First-principles data

At the r²SCAN+rVV10 level, WMo7Se16 (Cm) shows a magnetic moment of 0.0 μ_B/atom.
At the HSE level, In5As3Se3 (Cm) shows a magnetic moment of 0.0 μ_B/atom.
According to HSEsol, YCuW2O8 (P2/c) has a magnetic moment of 0.0 μ_B/atom.
According to r²SCAN+rVV10, CaLa5Se8 (I-4) has a magnetic moment of 0.0 μ_B/atom.
According to r²SCAN, CoPd3Si8 (Pm-3m) has a magnetic moment of 0.0 μ_B/atom.
According to r²SCAN, Hf2ZrP (Cmcm) has a magnetic moment of 0.0 μ_B/atom.
At the HSE level, BaCdAl4O8 (P-31m) shows a magnetic moment of 0.0 μ_B/atom.
At the HSE level, Ca3GaN3 (P63/m) shows a magnetic moment of 0.0 μ_B/atom.
At the r²SCAN level, CaTi2SnO6 (Amm2) shows a magnetic moment of 0.0 μ_B/atom.
According to HSE06+D3, Zn2C8O8N12H20ICl3 (P1) has a magnetic moment of 0.0 μ_B/atom.
According to r²SCAN, Ca2Pt2Zn (Immm) has a magnetic moment of 0.0 μ_B/atom.
According to r²SCAN, DyZrSb (I4/mmm) (remark: 4f moments left out; the magnetic order is undecided) has a magnetic moment of 0.0 μ_B/atom.
At the HSE level, Ca2Sn3O8 (R-3m) shows a magnetic moment of 0.0 μ_B/atom.
At the r²SCAN level, La2CuS4 (P21/c) shows a magnetic moment of 0.0 μ_B/atom.
According to r²SCAN, La5Cu4As4O4Cl2 (I4/mmm) has a magnetic moment of 0.0 μ_B/atom.
According to r²SCAN, Sr3Ag4Ge4 (Immm) has a magnetic moment of 0.0 μ_B/atom.
At the HSE level, Ag2CdGeTe4 (I-4) shows a magnetic moment of 0.0 μ_B/atom.
According to r²SCAN, Ca4Zr3V8TcO32 (Fmm2) (remark: the magnetic order is undecided) has a magnetic moment of 0.1 μ_B/atom.
According to HSE06+D3, DAG (Dy3Al5O12) (remark: 4f moments left out) has a magnetic moment of 0.0 μ_B/atom.
At the r²SCAN level, La2Pd3Al2 (Cmcm) shows a magnetic moment of 0.0 μ_B/atom.
At the r²SCAN level, TiNbGaC (P-3m1) shows a magnetic moment of 0.0 μ_B/atom.
At the GGA-PBEsol level, Ni5S8 (F-43m) shows a magnetic moment of 0.0 μ_B/atom.
According to LDA, TiGeSi (C2/c) has a magnetic moment of 0.0 μ_B/atom.
At the r²SCAN+rVV10 level, Cd4TeS3 (P-43m) shows a magnetic moment of 0.0 μ_B/atom.
According to r²SCAN, Na2BaTa2O7 (I4/mmm) has a magnetic moment of 0.0 μ_B/atom.
At the r²SCAN level, PaOsAl2 (Fm-3m) shows a magnetic moment of 0.0 μ_B/atom.
At the r²SCAN level, ZrCrSi (Pnma) shows a magnetic moment of 0.0 μ_B/atom.
At the r²SCAN level, Er2CuGa3 (P3m1) (remark: 4f moments left out) shows a magnetic moment of 0.0 μ_B/atom.
According to r²SCAN, Ga3AlN4 (P-4m2) has a magnetic moment of 0.0 μ_B/atom.
At the r²SCAN+rVV10 level, LaMgSi (I4/mmm) shows a magnetic moment of 0.0 μ_B/atom.
At the r²SCAN level, YHf4N4 (I4/m) shows a magnetic moment of 0.0 μ_B/atom.
At the r²SCANh level, Ag8HgCd3Zn12Ga8S32 (P1) shows a magnetic moment of 0.0 μ_B/atom.